1. SnSTe, sheet: DFT-PBE density of states within about 0.2 eV of the Fermi energy 0.350 states/eV per atom, average in-plane Young's modulus of the sheet 20.70 N/m
2. In₃GaAsSb₃ in Cm: DFT-PBEsol length of lattice vector a 14.74 Å, lattice parameter b 4.463 Å, unit cell dimension c 7.749 Å, ρ_calc 5.652 g/cc, mean nearest-neighbour (NN) spacing 2.649 Å, lattice angle β of the conventional cell 100.0 °
3. Ge5S4Se in I4/mmm: PET-OMat-S (machine-learned potential) lowest zone-center optical phonon frequency (negative if imaginary) -127.6 cm⁻¹
4. Ce2Al2GeSi in Imm2, +2% uniaxial strain along [001]: DFT-PBE cell volume per atom 22.1 Å3/atom